First-principles data

According to r²SCAN+rVV10, CdLa2MnO6 (No. 148) has a C44 of 32.95 GPa, a largest atomic spin magnetic moment of 2.635 μB, an orbital magnetic moment μL of the most magnetic species of -0.021 μB, a νH of 0.376, a longitudinal sound speed in the polycrystalline material of 5.547 km/s and a transverse sound velocity vt of the polycrystalline aggregate of 2.475 km/s.
According to PET-OMat-S (machine-learned potential), Fe4IrCoSi2 (No. 115) has a C44 of 118.2 GPa, a νH of 0.322, a longitudinal sound speed in the polycrystalline material of 6.026 km/s, a transverse sound velocity vt of the polycrystalline aggregate of 3.086 km/s and a θD^el of 453.2 K.
According to HSE, RuPdAs (No. 216) has a C44 of 60.21 GPa, a νH of 0.327, a longitudinal sound speed in the polycrystalline material of 5.567 km/s, a transverse sound velocity vt of the polycrystalline aggregate of 2.822 km/s and a θD^el of 377.6 K.
According to r²SCAN, CoCuO4 (I41md) (on the lattice of IrCuO4) has a C44 of 36.01 GPa and a largest atomic spin magnetic moment of 0.859 μB.
At the BEEF-vdW level, IrCo2 (No. 227) shows a C44 of 93.40 GPa, a largest atomic spin magnetic moment of 1.868 μB, a νH of 0.329, a longitudinal sound speed in the polycrystalline material of 5.028 km/s, a transverse sound velocity vt of the polycrystalline aggregate of 2.537 km/s and a θD^el of 366.0 K.
According to PET-OMat-S (machine-learned potential), TaFe2Al (P4/mmm) has a C44 of 94.88 GPa, a νH of 0.277, a longitudinal sound speed in the polycrystalline material of 5.874 km/s, a transverse sound velocity vt of the polycrystalline aggregate of 3.262 km/s and a θD^el of 459.5 K.
At the EAM (force field) level, Fe2CoPt (No. 139) shows a C44 of 86.24 GPa, a νH of 0.387, a longitudinal sound speed in the polycrystalline material of 4.274 km/s, a transverse sound velocity vt of the polycrystalline aggregate of 1.835 km/s and a θD^el of 270.4 K.
According to MACE-MPA-0 (machine-learned potential), Ti5WCu4 (No. 123) has a C44 of 67.10 GPa, a νH of 0.346, a longitudinal sound speed in the polycrystalline material of 4.845 km/s, a transverse sound velocity vt of the polycrystalline aggregate of 2.351 km/s and a θD^el of 319.6 K.
According to PET-OMat-S (machine-learned potential), Nb5Mn4Ni (P4/mmm) has a C44 of 52.57 GPa, a νH of 0.354, a longitudinal sound speed in the polycrystalline material of 5.774 km/s, a transverse sound velocity vt of the polycrystalline aggregate of 2.747 km/s and a θD^el of 377.1 K.
According to SevenNet-l3i5 (machine-learned potential), V3W3Sb2 (No. 155) has a C44 of 61.34 GPa, a νH of 0.386, a longitudinal sound speed in the polycrystalline material of 4.768 km/s, a transverse sound velocity vt of the polycrystalline aggregate of 2.053 km/s and a θD^el of 274.5 K.
At the SevenNet-l3i5 (machine-learned potential) level, Ti2FePt (No. 123) (remark: doubtful: it relaxed to a cell whose proportions differ from the given one's by over 8%) shows a C44 of 55.92 GPa, a νH of 0.378, a longitudinal sound speed in the polycrystalline material of 4.672 km/s, a transverse sound velocity vt of the polycrystalline aggregate of 2.068 km/s and a θD^el of 285.8 K.
According to r²SCAN, Nb2Ga (I4/mmm) (on the lattice of Nb2Sn) (remark: doubtful: differences from other cells or methods may come from unequal k-meshes, smearings or other settings) has a C44 of 41.67 GPa.
According to PET-OMat-S (machine-learned potential), Fe2RhMn3Ni2 (No. 160) has a C44 of 74.06 GPa, a νH of 0.201, a longitudinal sound speed in the polycrystalline material of 5.099 km/s, a transverse sound velocity vt of the polycrystalline aggregate of 3.121 km/s and a θD^el of 454.5 K.
According to GGA-PBEsol, Pb2MgSnS4 (No. 166) has a C44 of 46.84 GPa, a νH of 0.284, a longitudinal sound speed in the polycrystalline material of 4.163 km/s, a transverse sound velocity vt of the polycrystalline aggregate of 2.287 km/s and a θD^el of 266.2 K.
At the PET-MAD-S 1.6 (machine-learned potential) level, InYAl (No. 189) shows a C44 of 41.95 GPa, a νH of 0.269, a longitudinal sound speed in the polycrystalline material of 4.249 km/s, a transverse sound velocity vt of the polycrystalline aggregate of 2.388 km/s and a θD^el of 276.8 K.
At the MACE-MPA-0 (machine-learned potential) level, YFeGe (No. 129) (remark: doubtful: it relaxed to a cell whose proportions differ from the given one's by over 8%) shows a C44 of 31.08 GPa, a νH of 0.303, a longitudinal sound speed in the polycrystalline material of 4.237 km/s, a transverse sound velocity vt of the polycrystalline aggregate of 2.251 km/s and a θD^el of 283.7 K.